DFT results

| formula | space group | theory | result |
|---|---|---|---|
| Cr5F13 | C2/m | DFT-HSE06 | net magnetic moment μ 0.00 μ_B/atom |
| Ni2RhPtSi2 | P-62m | DFT-r2SCAN | net magnetic moment μ 0.00 μ_B/atom |
| ThMn2B2 | I4/mmm | DFT-r2SCAN | E_f -0.30 eV/atom |
| KSnP | R3m | DFT-HSE06 | calculated band gap Eg 1.45 eV |
| matlockite-type EuOCl | - | DFT-PBEsol | f-electron excitation energy to the unoccupied bands in the Hubbard-I approximation 8.5 eV |
| ThPt2P2 | P4/nmm | DFT-r2SCAN | density 12.70 g cm⁻³; decomposition energy ΔEd (compound minus competing phases) 144 meV per atom; cohesion energy 5.86 eV/atom; total density of states (TDOS) at EF 0.40 per eV per atom |
| NiCl3 | P-1 | r2SCAN+U+rVV10 | E_f -0.63 eV/atom |
| K2NiHPO5 | P21 | a learned potential, on a structure that the potential relaxed and DFT didn't | volume of the MLFF-optimized structure without DFT optimization 14.62 Å^3/atom; formation energy from a machine-learning potential on its own relaxed structure without DFT relaxation -2.032 eV/atom; ML-potential decomposition energy (negative if stable, structure relaxed by the potential and not by DFT) 59 meV per atom |